Simulation summary

1. monoclinic CoRh6Pd (C2/m): DFT-r2SCAN states at the Fermi level 1.15 per eV per atom
2. hexagonal LaIr4Zn (P-6m2): DFT-r2SCAN states at the Fermi level 0.72 per eV per atom